First-principles data

LiCuSb (F-43m, #216) by PBEsol → electrical resistivity of a square nanowire 8 nm wide at 300 K 18.9 μΩ·cm
TaIr (Pmma, #51), (102) slab by r²SCAN → surface energy per unit area 2.7 J/m^2